Q: What does DFT-PBEsol give for Co (space group Fm-3m) (in shear on (111) along [-1-12], other stresses relaxed)?
A: The cell magnetic moment M_tot (1 atoms, 0% shear strain) is 1.61 μB, the cell magnetic moment M_tot (1 atoms, 1.4% shear strain) is 1.61 μB, the cell magnetic moment M_tot (1 atoms, 3.5% shear strain) is 1.61 μB, the cell magnetic moment M_tot (1 atoms, 7% shear strain) is 1.61 μB, the cell magnetic moment M_tot (1 atoms, 10.5% shear strain) is 1.62 μB and the cell magnetic moment M_tot (1 atoms, 14% shear strain) is 1.63 μB.